Computed values

Ni2RuMgC [P4/mmm] was studied in DFT (PBEsol), where its enthalpy of formation equals -0.14 eV/atom.
Within r2SCAN meta-GGA, Mn2FeMoO6 [R3] (remark: doubtful; without LO-TO splitting) is found to have a highest Γ-point phonon frequency of 562 1/cm.